Crystal & Case & Functional & Remark & Result \\
\hline
vacuum-separated Hf0.5Zr0.5O2 (001) slab containing 6 cation planes and constructed from the non-centrosymmetric orthorhombic structure (space group Pca2_1) & each surface loses 1 O per 26 Å² cell and gains 2 Cl per atom lost, polar direction c, Hf and Zr ordered in alternate layers, face polarities refer to the film as cut & r²SCAN+rVV10 & not checked against measurements; the film left that phase as it relaxed, and what it became depends on the search; rough, as the bare film leaves this phase & formation energy of the Cl-substituted slab from the clean slab and HCl with loss of H2O, per O replaced by 2 Cl (negative if favourable) -1.128 eV \\
a free-standing (011) film of 12 cation layers cut from polar orthorhombic (Pca21) ZrO2 & polar axis c, with 1 × (F⁻ added on the positive face and O replaced by F on the negative face) per 38 Å² cell & LDA on r²SCAN+rVV10 geometries & not checked against measurements; rough, as the bare film leaves this phase & formation energy per surface charge pair from the bare film and HF, with H2O as byproduct (negative values are favorable) -2.401 eV \\